With Boltzmann transport in two models of scattering (r²SCAN's bands fitted to HSE06's, with spin-orbit coupling), we obtain for Zn2PbSiAs4 (I-4) (temperature: 900, bands: hse06, doping: 19) a two-signed thermoelectric power at T = 900 K of -166 μV K⁻¹.

Calculations on stannite-type Cu₂GeHgTe₄ (temperature: 900, bands: hse06, doping: 19) with Boltzmann transport in two models of scattering (r²SCAN's bands fitted to HSE06's, with spin-orbit coupling) yield a two-signed thermoelectric power at T = 900 K of -75 μV K⁻¹.